Formula & Symmetry & Method & ΔH_f [eV atom⁻¹] \\
\hline
TiPtRu2 & P4/mmm & SOGGA & -0.47 \\